DFT results

formula, space group, case, method, surface energy γ [J/m²]
Ru5ZnAl7, P4/nmm, (001) surface, r²SCAN, 0.93